Simulation summary

r²SCAN predicts that nitrogen at a Σ3 (112)[11̄0] symmetrical tilt grain boundary in face-centered cubic iridium (interstitial site, solute coverage 1.38 atoms/nm²) has a nearest-neighbor N-Ir distance (shortest) of 1.97 Å, a Bader charge of the N solute of -0.93 e and a grain boundary expansion relative to the clean boundary, measured along the boundary normal of 0.07 Å.